First-principles data

GaAlN2 (R-3m), +0.8% uniaxial strain along [11-20] | HSE03 | computed min. direct gap 3.921 eV